Calculated properties

| Formula | Symmetry | Method | Result |
|---|---|---|---|
| Hf3V2Ga6 | Pmmn | r2SCAN | E_form -0.49 eV/atom |
| Al2AuNb | P4/mmm, no. 123 | r2SCAN | shear modulus 47 GPa; Young's modulus 128 GPa |